Calculated properties

Within MS1, rhombohedral Ti₂W₂C₃ (R3̄m) is found to have a near-Fermi-level density of states (DOS, window half-width ≈ 0.2 eV) of 0.498 states/eV per atom.
tetragonal MoCo₂Ti (I4̄m2) (at a pressure of 10 GPa) was studied in WC, where its calculated band gap equals 0.00 eV.